{"formula": "TiRu", "case": "(110)-oriented film, roughly 9 Å in thickness, outermost Ti sites occupied by Fe", "xc": "r2SCAN+rVV10", "magnetic moment [μB per atom]": 1.0}
{"formula": "Sc4Pd2AgIn", "sg": "#166", "case": "neutral H(i) center, 32-atom simulation cell, with respect to the elemental phases", "xc": "vdW-DF2", "remark": "doubtful: it includes the strain energy of another functional's geometry", "formation energy [eV]": 0.3}